According to r2SCAN ΔSCF on r2SCAN+rVV10 geometries, a surface Si atom (bonded to 3 O, and to Br of the adsorbate; 1.1 Å below the adsorbate-free surface's top heavy atom) beside reacted HfBr4 (split into Br3Hf (on O and Si) and Br (on Si)) on dried non-crystalline SiO2 with strained, surface-exposed Si and free OH at an areal density of 1.4 nm⁻² (adsorption density 0.69 nm⁻²) (remark: its lab check passed, but had no case like this; one small patch, and a learned potential made the glass; the surface is metastable, as it has a lower form; other products may be lower) has a Si 2p3/2 core ionization energy (relative to the vacuum level of the surface with no adsorbate, calibrated using one experimental peak) of 108.45 eV, a Si 2p3/2 relative binding energy (substrate line set to zero) of -0.36 eV, a Si 2p3/2 initial-state shift vs. the substrate line of -0.02 eV and a final-state component of the Si 2p3/2 CLS (referenced to the substrate line) of -0.34 eV.
According to r2SCAN ΔSCF on r2SCAN+rVV10 geometries, a Si atom (in SiH3; bonded to 3 H, and to O of the surface) of reacted Si2H6 (split into SiH3 (on Si) and H4OSi (with OH from the slab, with no bond to the surface)) on Si(100)-(2×1), with one OH and one H on each dimer, and every OH on the same side of the row (coverage 0.85 per nm²) (remark: its lab check passed, but had no case like this; other products may be lower) has a Si 2p3/2 core ionization energy (relative to the vacuum level of the surface with no adsorbate, calibrated using one experimental peak) of 105.80 eV, a Si 2p3/2 relative binding energy (substrate line set to zero) of 2.23 eV, a Si 2p3/2 initial-state shift vs. the substrate line of 0.03 eV and a final-state component of the Si 2p3/2 CLS (referenced to the substrate line) of 2.20 eV.